Crystal; Space group; System; Functional; Remark; Result
BaScS2F; No. 123; holes; r2SCAN + spin-orbit coupling; -; "highest power factor over relaxation time (with a coefficient of at least 100 microvolt per K, 300 K) 4.7 ×10¹⁰ W/(m K² s); highest power factor over relaxation time (with a coefficient of at least 100 microvolt per K, 600 K) 18 ×10¹⁰ W/(m K² s)"
Pb2Bi2Se5; No. 164; electrons; r2SCAN + spin-orbit coupling; The undoped crystal's own electrons and holes change the coefficient by 10 μV/K or more up to 10¹⁹ per cm³ at 600 K and up to 10¹⁹ at 900 K, and the second set's often at heavier doping and lower temperature too. Those values, of which some even have their sign reversed, hang on the gap, and on giving electrons and holes the same relaxation time. r2SCAN usually makes a gap too narrow. HSE06 gives these bands a gap of 0.30 eV; highest power factor over relaxation time (with a coefficient of at least 100 microvolt per K, 600 K) 3.9 ×10¹⁰ W/(m K² s)